crystal, space group, case, functional, result
cubic Ti₂WPt, Fm3̄m, -, r²SCAN, energy of formation -0.6 eV/atom
tetragonal MnAlN₂, I4̄2d, -, r²SCAN, energy of formation -0.9 eV/atom
rhombohedral GdGaO₂, R3̄m, -, r²SCAN, density 6.17 g/cm³; energy above competing phases 263 meV/atom; cohesive energy 5.66 eV/atom; states at Fermi level 0.07 per eV per atom
orthorhombic ScTi₂CN₂, Immm, -, derived from r2SCAN and from the RPA on formation and cohesion (on r2SCAN's orbitals), disagreement between the RPA's formation energy and the functional's 0.12 eV per atom
rhombohedral Zn₄MoN₄, R3̄m, -, r²SCAN, density 6.61 g/cm³; energy above competing phases 342 meV/atom; cohesive energy 3.38 eV/atom; states at Fermi level 0.21 per eV per atom
tetragonal Cu₄AlTe₅, I4̄, (1 1 0) surface, r2SCAN+rVV10, surface energy 0.5 J/m2
hexagonal Ti₁₂MnAl₃, P6̄m2, -, r²SCAN, largest atomic moment 3.69 μB; magnetisation 0.00 T; size of the spin polarisation at Fermi level 0.00 %; lead of parallel spins over the best other order -91 meV per magnetic atom
tetragonal Sr₃MnO₅, P4/mmm, -, r2SCAN+U, density 5.30 g/cm³; energy above competing phases 5 meV/atom
LaCmAu2, Pbcm, -, r²SCAN, volume 26 Å³/atom
Co2NbTe6, C2/m, -, r2SCAN+rVV10, exfoliation energy 25.4 meV/Å²
trigonal Bi₂FeTe₅, P3̄m1, -, r2SCAN+rVV10, largest atomic moment 3.37 μB; magnetisation 0.00 T; lead of parallel spins over the best other order -25 meV per magnetic atom
cubic SbTeCl, F4̄3m, -, rev-vdW-DF2, energy of formation -0.5 eV/atom